We ran r2SCAN on Ni₂RhZn₆ in P-3m1, no. 164 and found that its CIE L* is 80, its a* coordinate in CIELAB color space is -4, its b* coordinate in CIELAB colour space is 10 and its C* is 10.

We ran r2SCAN+rVV10 on HfTa2Se6 in C2/m and found that its reflectance (λ = 450 nm) is 23 %, its reflectance (λ = 550 nm) is 40 %, its reflectance (λ = 633 nm) is 45 % and its reflectance (λ = 650 nm) is 46 %.

We ran r2SCAN+rVV10 on Ag₂HgCl₄ in I-42m, no. 121 and found that its electron DOS effective mass is 0.36 m_0, its conduction-band effective DOS at room temperature is 5.3e+18 cm⁻³, its energy of the next conduction band above the lowest one is 3.07 eV, its hole effective mass is 2.2 m_0, its density of states effective mass of holes is 3.4 m_0 and its VB effective density of states at room temperature is 1.6e+20 cm⁻³.

When CrNi₁₅Cu₄ in P4/mmm, no. 123 is calculated with r2SCAN, the mean atomic volume is 10.8 Å^3/atom.

We ran r2SCAN with spin–orbit coupling on Bi₆MoO₁₂ in R-3, no. 148 and found that its electronic band gap at the r2SCAN+SOC level is 1.82 eV.

We ran r2SCAN+rVV10 shifted to the HSE06 gap on C₁₈H₁₂Br₂N₂Pd in P-1, no. 2 and found that its refractive index n (λ → ∞) is 2.07, its ε_inf is 4.27, its real refractive index (589 nm) is 2.25, its birefringence in the long-wavelength limit is 0.653, its Δn at 589 nm is 0.842 and its direct-transition absorption onset at α = 1 × 10⁴ cm⁻¹ is 2.55 eV.

When Ti4VN5 in C2/m is calculated with r2SCAN, the elastic constant C11 is 517 GPa, the elastic constant C12 is 176 GPa, the elastic constant C13 is 158 GPa, the elastic constant C22 is 544 GPa, the elastic constant C23 is 138 GPa and the elastic constant C33 is 561 GPa.

When ordered Cs₀.₅Li₀.₅LaO₂ in Cmcm, no. 63 is calculated with r2SCAN shifted to the HSE06 gap, the refractive index n (λ → ∞) is 1.91, the ε_inf is 3.66, the real refractive index (589 nm) is 1.95, the birefringence in the long-wavelength limit is 0.019, the Δn at 589 nm is 0.021 and the Abbe's number is 36.

We ran r2SCAN+U on CsZn₂PuBr₈ in R-3, no. 148 and found that its Pu-projected spin moment magnitude from a calculation with spin-orbit coupling is 4.66 μ_B and its net spin magnetisation including spin-orbit coupling is 4.86 μB per formula unit.

When K₂Tl₃AgBr₆ in C2/m, no. 12 is calculated with r2SCAN+rVV10, the average Bader volume of K is 21.2 Å^3, the average Bader volume of Tl is 32.9 Å^3, the average Bader volume of Ag is 21.5 Å^3 and the average Bader volume of Br is 38.8 Å^3.

We ran r2SCAN on TlOs(PO₄)₂ in P-3, no. 147 and found that its number of 3p electrons per phosphorus atom in filled states is 1.1, its occupied P 3p band centre relative to the VBM is -6.07 eV, its number of 2p electrons per oxygen atom in filled states is 5.0 and its occupied O 2p band centre relative to the VBM is -3.98 eV.

We ran r2SCAN on TmRu₂Si₂ in I4/mmm, no. 139 and found that its nearest-neighbour Ru–Si distance is 2.36 Å and its nearest-neighbour Tm–Ru distance is 3.14 Å.